{"compound": "Pt5IrGe3", "space_group": "Amm2", "method": "vdW-DF2", "calculated bandgap [eV]": 0.0}